Computed values

When LaCo3Al3 in P4/nmm, tetragonal (compare: mixture) is calculated with PBEsol against the same mixture relaxed again, the PBEsol decomposition energy ΔE_decomp (compound minus competing-phase mixture) is 40 meV atom⁻¹.
We ran PBEsol against the same mixture relaxed again on Cr17FeSi36 in P4/mmm, tetragonal (compare: mixture) and found that its PBEsol decomposition energy ΔE_decomp (compound minus competing-phase mixture) is 15 meV atom⁻¹.
We ran PBEsol against the same mixture relaxed again on CsBa11Th4Au24Zn8 in P6/mmm (compare: mixture) and found that its PBEsol decomposition energy ΔE_decomp (compound minus competing-phase mixture) is 15 meV atom⁻¹.
We ran PBEsol against the same mixture relaxed again on Hf4Pd7Zn4 in P-43m (compare: mixture) and found that its PBEsol decomposition energy ΔE_decomp (compound minus competing-phase mixture) is 92 meV atom⁻¹.
When ZnGa2GeAs4 in I-4, tetragonal (compare: mixture) is calculated with PBEsol against the same mixture relaxed again, the PBEsol decomposition energy ΔE_decomp (compound minus competing-phase mixture) is 6 meV atom⁻¹.
We ran PBEsol against the same mixture relaxed again on Nb4MnAlSi2 in I4/mcm, tetragonal (compare: mixture) and found that its PBEsol decomposition energy ΔE_decomp (compound minus competing-phase mixture) is 79 meV atom⁻¹.
When Sr2MnGe3(PO4)6 in P-1, triclinic (compare: mixture) is calculated with PBEsol against the same mixture relaxed again, the PBEsol decomposition energy ΔE_decomp (compound minus competing-phase mixture) is 27 meV atom⁻¹.
When ScInTe2 in R-3m, rhombohedral (compare: mixture) is calculated with PBEsol against the same mixture relaxed again, the PBEsol decomposition energy ΔE_decomp (compound minus competing-phase mixture) is 6 meV atom⁻¹.
We ran PBEsol against the same mixture relaxed again on Ca3Ir2 in R-3, rhombohedral (compare: mixture) and found that its PBEsol decomposition energy ΔE_decomp (compound minus competing-phase mixture) is 191 meV atom⁻¹.
When Zr5N6 in P-3m1 (compare: mixture) is calculated with PBEsol against the same mixture relaxed again, the PBEsol decomposition energy ΔE_decomp (compound minus competing-phase mixture) is 68 meV atom⁻¹.
We ran PBEsol against the same mixture relaxed again on Co11Ga in P-3m1, trigonal (compare: mixture) and found that its PBEsol decomposition energy ΔE_decomp (compound minus competing-phase mixture) is 26 meV atom⁻¹.
When Ca4Hf3Ta2N10 in C2/m (compare: mixture) is calculated with PBEsol against the same mixture relaxed again, the PBEsol decomposition energy ΔE_decomp (compound minus competing-phase mixture) is 31 meV atom⁻¹.
We ran PBEsol against the same mixture relaxed again on LiRh3Ga2 in P-3m1 (compare: mixture) and found that its PBEsol decomposition energy ΔE_decomp (compound minus competing-phase mixture) is -21 meV atom⁻¹.
When BaMgIr in P4/nmm, tetragonal (compare: mixture) is calculated with PBEsol against the same mixture relaxed again, the PBEsol decomposition energy ΔE_decomp (compound minus competing-phase mixture) is 48 meV atom⁻¹.
We ran PBEsol against the same mixture relaxed again on TlScO3 in Ibca, orthorhombic (compare: mixture) and found that its PBEsol decomposition energy ΔE_decomp (compound minus competing-phase mixture) is 66 meV atom⁻¹.
When NbPS in Immm, orthorhombic (compare: mixture) is calculated with PBEsol against the same mixture relaxed again, the PBEsol decomposition energy ΔE_decomp (compound minus competing-phase mixture) is 38 meV atom⁻¹.